Q: What does RPBE on r2SCAN geometries give for vacancy-mediated manganese diffusion in hexagonal Ta₂AlC in P6₃/mmc (replacing aluminum, with an aluminum-site vacancy as its partner) (remark: the same calculation in r2SCAN missed its lab check; diffusion in real samples may be far faster)?
A: The activation energy of diffusion with equilibrium vacancies, referenced to bulk Al is 3.63 eV.

Q: What does optB86b-vdW on r2SCAN geometries give for vacancy-mediated silver diffusion in trigonal V₂N in P-31m (substitutional on the V site, paired with a V vacancy, chemical potentials limited by the elemental phases or spontaneous vacancy formation, competing compounds neglected) (remark: the same calculation in r2SCAN missed its lab check; diffusion in real samples may be far faster)?
A: The V-rich activation energy for diffusion via equilibrium vacancies is 5.06 eV and the N-rich activation energy for diffusion via equilibrium vacancies is 3.42 eV.

Q: What does RPBE on r2SCAN geometries give for Ti migration by the vacancy mechanism in Ni2Si in Pnma (on Ni's site, paired with a vacancy of Ni, axes b < a < c, rich limits set by the pure elements or spontaneous vacancies, ignoring other compounds) (remark: the same calculation in r2SCAN missed its lab check; diffusion in real samples may be far faster)?
A: The Ni-rich activation energy for diffusion via equilibrium vacancies is 2.42 eV and the Si-rich activation energy for diffusion via equilibrium vacancies is 1.65 eV.

Q: What does PBEsol on r2SCAN geometries give for vacancy-mediated antimony diffusion in hexagonal TaN in P-6m2 (substitutional on the Ta site, paired with a Ta vacancy, chemical potentials limited by the elemental phases or spontaneous vacancy formation, competing compounds neglected) (remark: the same calculation in r2SCAN missed its lab check; diffusion in real samples may be far faster)?
A: The Ta-rich activation energy for diffusion via equilibrium vacancies is 7.00 eV and the N-rich activation energy for diffusion via equilibrium vacancies is 4.33 eV.

Task: estimate the optB86b-vdW on r2SCAN geometries result for vacancy-mediated scandium diffusion in tetragonal CuAl₂ in I4/mcm (substitutional on the Al site, paired with an Al vacancy, chemical potentials limited by the elemental phases or spontaneous vacancy formation, competing compounds neglected) (remark: the same calculation in r2SCAN missed its lab check; an upper bound; diffusion in real samples may be far faster).
Answer: Cu-rich activation energy for diffusion via equilibrium vacancies 1.66 eV and Al-rich activation energy for diffusion via equilibrium vacancies 1.90 eV

Q: What does PBEsol on r2SCAN geometries give for vacancy-mediated niobium diffusion in tetragonal Ru₂Al₃ in I4/mmm (substitutional on the Al site, paired with an Al vacancy, chemical potentials limited by the elemental phases or spontaneous vacancy formation, competing compounds neglected) (remark: the same calculation in r2SCAN missed its lab check; a lower, disordered structure isn't counted; an upper bound; diffusion in real samples may be far faster)?
A: The Ru-rich activation energy for diffusion via equilibrium vacancies is 3.14 eV and the Al-rich activation energy for diffusion via equilibrium vacancies is 4.26 eV.

Q: What does r2SCAN give for vacancy-mediated beryllium diffusion in tetragonal MoSi₂ in I4/mmm (substitutional on the Si site, paired with a Si vacancy, chemical potentials limited by the elemental phases or spontaneous vacancy formation, competing compounds neglected) (remark: this method missed its lab check; may not be converged with the cell's size; diffusion in real samples may be far faster)?
A: The Mo-rich activation energy for diffusion via equilibrium vacancies is 2.80 eV and the Si-rich activation energy for diffusion via equilibrium vacancies is 3.50 eV.

Task: estimate the r2SCAN result for vacancy-mediated niobium diffusion in cubic RhAl in Pm-3m (substitutional on the Rh site, paired with a Rh vacancy, chemical potentials limited by the elemental phases or spontaneous vacancy formation, competing compounds neglected) (remark: this method missed its lab check; an upper bound; diffusion in real samples may be far faster).
Answer: Rh-rich activation energy for diffusion via equilibrium vacancies 5.32 eV and Al-rich activation energy for diffusion via equilibrium vacancies 3.54 eV

Task: estimate the PBEsol on r2SCAN geometries result for V migration by the vacancy mechanism in Hf in P63/mmc (on Hf's site, paired with a vacancy of Hf) (remark: the same calculation in r2SCAN missed its lab check on differences between solutes).
Answer: activation energy of diffusion with equilibrium vacancies 3.07 eV and Ea for diffusion at constant cv 0.71 eV

Task: estimate the RPBE on r2SCAN geometries result for vacancy-mediated platinum diffusion in trigonal Ni₂Al₃ in P-3m1 (substitutional on the Al site, paired with an Al vacancy, chemical potentials limited by the elemental phases or spontaneous vacancy formation, competing compounds neglected) (remark: the same calculation in r2SCAN missed its lab check; an upper bound; diffusion in real samples may be far faster).
Answer: Ni-rich activation energy for diffusion via equilibrium vacancies 2.66 eV and Al-rich activation energy for diffusion via equilibrium vacancies 3.65 eV

Q: What does optB86b-vdW on r2SCAN geometries give for Pd migration by the vacancy mechanism in NbSi2 in P6222 (on Nb's site, paired with a vacancy of Nb, rich limits set by the pure elements or spontaneous vacancies, ignoring other compounds) (remark: the same calculation in r2SCAN missed its lab check; an upper bound; diffusion in real samples may be far faster)?
A: The Nb-rich activation energy for diffusion via equilibrium vacancies is 8.04 eV and the Si-rich activation energy for diffusion via equilibrium vacancies is 6.44 eV.

Task: estimate the optB86b-vdW on r2SCAN geometries result for Mg migration by the vacancy mechanism in Ta2C in P-3m1 (on Ta's site, paired with a vacancy of Ta, rich limits set by the pure elements or spontaneous vacancies, ignoring other compounds) (remark: the same calculation in r2SCAN missed its lab check; diffusion in real samples may be far faster).
Answer: Ta-rich activation energy for diffusion via equilibrium vacancies 8.27 eV and C-rich activation energy for diffusion via equilibrium vacancies 7.27 eV

Task: estimate the RPBE on r2SCAN geometries result for Fe migration by the vacancy mechanism in Ni3Si in Pm-3m (on Ni's site, paired with a vacancy of Ni, rich limits set by the pure elements or spontaneous vacancies, ignoring other compounds) (remark: the same calculation in r2SCAN missed its lab check; an upper bound; diffusion in real samples may be far faster).
Answer: Ni-rich activation energy for diffusion via equilibrium vacancies 2.33 eV and Si-rich activation energy for diffusion via equilibrium vacancies 1.76 eV

Q: What does RPBE on r2SCAN geometries give for vacancy-mediated gallium diffusion in cubic PtAl₂ in Fm-3m (substitutional on the Al site, paired with an Al vacancy, chemical potentials limited by the elemental phases or spontaneous vacancy formation, competing compounds neglected) (remark: the same calculation in r2SCAN missed its lab check; diffusion in real samples may be far faster)?
A: The Pt-rich activation energy for diffusion via equilibrium vacancies is 1.64 eV and the Al-rich activation energy for diffusion via equilibrium vacancies is 2.96 eV.

Task: estimate the optB86b-vdW on r2SCAN geometries result for vacancy-mediated beryllium diffusion in hexagonal Ti₃SiC₂ in P6₃/mmc (replacing silicon, with a silicon-site vacancy as its partner) (remark: the same calculation in r2SCAN missed its lab check; diffusion in real samples may be far faster).
Answer: activation energy of diffusion with equilibrium vacancies, referenced to bulk Si 3.13 eV

Task: estimate the RPBE on r2SCAN geometries result for Hf migration by the vacancy mechanism in IrO2 in P42/mnm (on Ir's site, paired with a vacancy of Ir, rich limits set by the pure elements or spontaneous vacancies, ignoring other compounds) (remark: the same calculation in r2SCAN missed its lab check; a structure wasn't relaxed in its final electronic state; diffusion in real samples may be far faster).
Answer: Ir-rich activation energy for diffusion via equilibrium vacancies 6.26 eV and O-rich activation energy for diffusion via equilibrium vacancies 4.44 eV

Task: estimate the RPBE on r2SCAN geometries result for vacancy-mediated rhodium diffusion in cubic ZrC in Fm-3m (substitutional on the Zr site, paired with a Zr vacancy, chemical potentials limited by the elemental phases or spontaneous vacancy formation, competing compounds neglected) (remark: the same calculation in r2SCAN missed its lab check; a lower path may be missing; diffusion in real samples may be far faster).
Answer: Zr-rich activation energy for diffusion via equilibrium vacancies 9.70 eV and C-rich activation energy for diffusion via equilibrium vacancies 8.83 eV

Q: What does optB86b-vdW on r2SCAN geometries give for vacancy-mediated calcium diffusion in hexagonal Ti₂AlC in P6₃/mmc (replacing aluminum, with an aluminum-site vacancy as its partner) (remark: the same calculation in r2SCAN missed its lab check; a structure wasn't relaxed in its final electronic state; diffusion in real samples may be far faster)?
A: The activation energy of diffusion with equilibrium vacancies, referenced to bulk Al is 3.79 eV.

Q: What does r2SCAN give for vacancy-mediated gold diffusion in orthorhombic Mo₂C in Pbcn (substituting for Mo, with an Mo vacancy partner, cell setting a < c < b, rich conditions bounded by the elemental phases or by spontaneous vacancy formation, other compounds neglected) (remark: this method missed its lab check; diffusion in real samples may be far faster)?
A: The Mo-rich activation energy for diffusion via equilibrium vacancies is 4.85 eV and the C-rich activation energy for diffusion via equilibrium vacancies is 4.60 eV.

Q: What does optB86b-vdW on r2SCAN geometries give for vacancy-mediated gallium diffusion in orthorhombic RhSi in Pnma (at a Si lattice site with a paired Si vacancy, cell axes ordered b < a < c, rich limits bounded by the pure elements or by spontaneously forming vacancies, no competing compounds included) (remark: the same calculation in r2SCAN missed its lab check; diffusion in real samples may be far faster)?
A: The Rh-rich activation energy for diffusion via equilibrium vacancies is 2.29 eV and the Si-rich activation energy for diffusion via equilibrium vacancies is 3.86 eV.

Q: What does r2SCAN give for vacancy-mediated gallium diffusion in cubic TiN in Fm-3m (substitutional on the N site, paired with a N vacancy, chemical potentials limited by the elemental phases or spontaneous vacancy formation, competing compounds neglected) (remark: this method missed its lab check; diffusion in real samples may be far faster)?
A: The Ti-rich activation energy for diffusion via equilibrium vacancies is 2.94 eV and the N-rich activation energy for diffusion via equilibrium vacancies is 5.16 eV.

Q: What does optB86b-vdW on r2SCAN geometries give for vacancy-mediated indium diffusion in cubic TiC in Fm-3m (substitutional on the C site, paired with a C vacancy, chemical potentials limited by the elemental phases or spontaneous vacancy formation, competing compounds neglected) (remark: the same calculation in r2SCAN missed its lab check; diffusion in real samples may be far faster)?
A: The Ti-rich activation energy for diffusion via equilibrium vacancies is 2.98 eV and the C-rich activation energy for diffusion via equilibrium vacancies is 3.85 eV.

Task: estimate the RPBE on r2SCAN geometries result for vacancy-mediated gallium diffusion in cubic W in Pm-3n (replacing tungsten, with a tungsten-site vacancy as its partner) (remark: the same calculation in r2SCAN missed its lab check on differences between solutes).
Answer: activation energy of diffusion with equilibrium vacancies 5.99 eV and Ea for diffusion at constant cv 2.52 eV

Q: What does RPBE on r2SCAN geometries give for vacancy-mediated zinc diffusion in cubic Mo₃Al in Pm-3n (substitutional on the Mo site, paired with a Mo vacancy, chemical potentials limited by the elemental phases or spontaneous vacancy formation, competing compounds neglected) (remark: the same calculation in r2SCAN missed its lab check; an upper bound; diffusion in real samples may be far faster)?
A: The Mo-rich activation energy for diffusion via equilibrium vacancies is 5.42 eV and the Al-rich activation energy for diffusion via equilibrium vacancies is 5.11 eV.